r2SCAN meta-GGA gives V2ZnC (space group P63/mmc) a shear modulus of 110 GPa and a modulus of elasticity of 273 GPa. r²SCAN+U predicts that monoclinic Tl₄TiSnO₆ (space group P2₁/c) has a calculated electronic band gap of 1.5 eV. HSE06 hybrid DFT predicts that rhombohedral NaInSe₂ (space group R3̄m) has a calculated direct band gap of 2.12 eV and a calculated band gap including spin-orbit coupling of 1.77 eV. When ScN (phase not stated) is measured, the density is 4.21 g/cm³ (theoretical density, cubic). When ScN (rock-salt, Fm-3m) is measured, the smallest direct gap is 2.1 eV. HSE06 hybrid DFT gives zinc-blende scandium nitride a calculated direct band gap of 3.65 eV and a crystal density of 3.40 g/cm^3. r²SCAN+U gives rhombohedral Ac₃BiFe₄O₁₂ (space group R3) a cell volume per atom of 13 Å³/atom. r2SCAN meta-GGA gives a (0001) slab of trigonal K₂F (space group P3̄m1) a γ_surf of 0.2 J/m². r²SCAN, for the best-conducting or the mean polarisation predicts that trigonal Mg₂GaTi₉N₁₂ (space group P3̄m1) has a lowest plasmon energy ħω_p (highest-conductivity or averaged polarization) of 2.00 eV. r²SCAN's bands fitted to HSE06's (with spin-orbit coupling) predicts that monoclinic Ba₃C₄N₂ (space group P2₁/c) (temperature: 900, bands: hse06, carriers: electrons, doping: 19) has an E_CBM − E_VBM of the bands used (HSE06+SOC) of 2.95 eV. DFT (PBEsol) predicts that Hf2ZrTcO (space group P4/mmm) has a net spin moment of 0.0 μ_B/atom. r2SCAN meta-GGA gives orthorhombic BiGe₃O₈ (space group Immm) a calculated electronic band gap of 0.0 eV. r²SCAN+rVV10 gives a (511) slab of cubic GeMo₄Se₈ (space group F4̄3m) a γ_surf of 0.7 J/m². r2SCAN meta-GGA gives orthorhombic BaTeF (space group Cmce) a cell volume per atom of 29 Å³/atom. r2SCAN meta-GGA gives hexagonal Nb₅PS₄ (space group P6̄m2) a cell volume per atom of 16 Å³/atom. r2SCAN meta-GGA gives a (310) slab of monoclinic Er₂O₂(SO₄) (space group C2/c) (remark: 4f levels left out) an ionization energy of 7.1 eV. r2SCAN meta-GGA predicts that tetragonal V₄O₅ (space group I4/m) has a shear modulus of 100 GPa and a modulus of elasticity of 255 GPa. r2SCAN meta-GGA predicts that monoclinic yttrium disilicate (Y₂Si₂O₇) (space group P2₁/m) has a ΔEf of -3.5 eV atom⁻¹. PBEsol+U, of the electrons alone, at long wavelengths gives CaCrP2O7 (space group P21/c) an index of refraction (n) of 1.753 and a refractive index anisotropy (Δn) of 0.027. Meep, on r²SCAN with the gap of HSE06 gives orthorhombic SiSeS (space group I2₁2₁2₁) an ER of the wire-grid polarizer (WGP) at 193 nm of 30.3 dB and a wire-grid polarizer transmittance at 193 nm of 26 %. r²SCAN+rVV10 gives a (0001) slab of rhombohedral TlNbI₆ (space group R3) a γ_surf of 0.1 J/m². r2SCAN meta-GGA predicts that ReGe2 (space group C2/m) has a spin polarization P of the electric current (P < 0 for minority spin) of 0.00 %, a minimum plasma frequency over all directions of 1.33 eV, an ωp (maximum over directions) of 2.44 eV, a bulk resistivity times mean free path, ρ0λ of 38.7 10⁻¹⁶ Ω m², a product of bulk resistivity and mean free path along the most favourable axis of 24.3 10⁻¹⁶ Ω m² and a resistivity–mean free path product along the least favorable axis of 60.0 10⁻¹⁶ Ω m². r2SCAN meta-GGA gives PaOs2 (space group Fd-3m) a ΔEf of -0.3 eV atom⁻¹. Boltzmann equation in the hybrid HSE06 predicts that MgVO3 (space group Cmcm) has an off-diagonal share of the lattice thermal conductivity at 600 K in an HSE06 BTE calculation of 8.22 % and a HSE06 mean relative line width of the phonon modes at 600 K from the Peierls-Boltzmann equation of 3.67 %. HSE06 hybrid DFT gives monoclinic neodymium vanadate (NdVO₄) (space group P2₁/c) (temperature: 300) a HSE06 BTE lattice thermal conductivity κL in the best-conducting direction at 300 K of 2.24 W/m·K, an isotopically pure mean κL at 300 K (HSE06, BTE) of 2.10 W/m·K, a τ_4ph⁻¹/τ_tot⁻¹ for heat-carrying phonons at T = 300 K (HSE06, Boltzmann equation) of 9.8 %, a Λ50 at 300 K (phonon BTE, HSE06) of 9.1 nm, a phonon thermal conductivity along a at 300 K from the BTE with HSE06 force constants of 1.89 W/m·K and a lattice thermal conductivity κb at 300 K from HSE06 BTE calculations of 2.18 W/m·K. Boltzmann equation in r²SCAN, with Be's mass set to 40.1 predicts that orthorhombic Be₂Si₅N₈ (space group Pmn2₁) (temperature: 300, mass of: Be, mass: 40.1) has a wave-like tunneling fraction of the lattice thermal conductivity at 300 K from the Boltzmann transport equation in r2SCAN with the mass of one element altered of 0.53 %, a r2SCAN BTE 4ph share of heat-carrying phonon scattering at T = 300 K with mass substitution on one element of 1.9 %, a phonon MFP at 50% κL accumulation at 300 K from the r2SCAN BTE with the atomic mass of one element modified of 338.6 nm, a κL along a at 300 K (BTE, r2SCAN, one element's mass modified) of 77.87 W/m·K, a r2SCAN lattice thermal conductivity κ_lat in the b direction at 300 K from the Boltzmann transport equation with one element's mass altered of 51.37 W/m·K and a lattice thermal conductivity along the c axis at 300 K (BTE, r2SCAN, one element's mass modified) of 87.06 W/m·K.